Simulation summary

HfTa2Rh5 (space group Pbam)
functional: r2SCAN
wavelength (dip in reflectance): 490 nm
reflectance (dip in reflectance): 52 %

LaO2PaPb (space group I4mm)
functional: r2SCAN
wavelength (dip in reflectance): 660 nm
reflectance (dip in reflectance): 37 %

Ba2Pd2Sr (space group Immm)
functional: r2SCAN
wavelength (dip in reflectance): 550 nm
reflectance (dip in reflectance): 40 %

La4MgGa2 (space group R-3m)
functional: r2SCAN
wavelength (dip in reflectance): 630 nm
reflectance (dip in reflectance): 52 %

AgBa3Pd2 (space group R-3c)
functional: r2SCAN
wavelength (dip in reflectance): 440 nm
reflectance (dip in reflectance): 33 %

CaNiGeSi (space group Cmcm)
functional: r2SCAN
wavelength (dip in reflectance): 520 nm
reflectance (dip in reflectance): 38 %

AuPoRb3 (space group P63/m)
functional: r2SCAN+rVV10
wavelength (dip in reflectance): 610 nm
reflectance (dip in reflectance): 10 %

Sr2Au9Bi (space group R-3m)
functional: r2SCAN
wavelength (dip in reflectance): 520 nm
reflectance (dip in reflectance): 53 %